Computed values

Crystal, Space group, Functional, Result
ZrTi2Te, Cmcm, r²SCAN, "abs. cross section per particle volume (small sphere in water, 400–700 nm) 14 μm²/μm³; abs. cross section per particle volume (small sphere in water, 700–1350 nm) 5.2 μm²/μm³"
BaRhN, P42/mmc, r²SCAN, ε_2^inter(3 eV) 6.8; ε_2^inter(5 eV) 3.7
ScHfTe4, P2/m, r2SCAN+rVV10, electronic density of states at the Fermi level N(E_F) 0.34 per eV per atom
C4H12CuN2O6, C2/c, r2SCAN+rVV10, magnitude of the Cu quadrupole coupling constant 63.7 MHz; highest Cu NQR frequency 31.9 MHz
Ag4OF2, I4/mmm, r²SCAN, perceptual lightness L* 54; CIELAB red-green coordinate a* 0.00; colour coordinate b* -1; chroma C* 1
RbZn2In2F7, R32, r2SCAN shifted to the HSE06 gap, calculated absorption onset energy minus bandgap 0.80 eV; energy at which direct absorption first reaches 10 per micrometre 3.62 eV; direct-transition absorption coefficient α(589 nm) 0.00 per μm; theoretical maximum power conversion efficiency of a 0.5 μm thick solar cell from direct absorption 3.5 %
V2Mn3Si, Cmmm, r²SCAN, formation enthalpy -0.32 eV/atom
BaRhAs2, Fmm2, r²SCAN, shortest Rh–As bond length 2.45 Å; first-neighbor distance r(As–As) 2.46 Å; shortest Ba–As bond length 3.30 Å
CeU2O7, C2/m, r2SCAN+U, mean Bader atomic volume of cerium 14.9 Å3; mean Bader atomic volume of uranium 14.9 Å3; mean Bader atomic volume of oxygen 12.8 Å3
Li6Au5Cd, Immm, r²SCAN, formation enthalpy -0.49 eV/atom
LaC6N9, Cmcm, r²SCAN, formation enthalpy -0.04 eV/atom
Sr2TeSe5, P21212, r2SCAN with spin–orbit coupling, VB spin splitting 5 meV; spin-orbit-induced spin splitting in the conduction band 23 meV; conduction-band spin-splitting coefficient α 0.19 eV Å